First-principles data

1. cubic Pd2Zr4O(111) (space group Fd-3m), top layer 3 Pd, then 3 Zr: r²SCAN work function 3.96 eV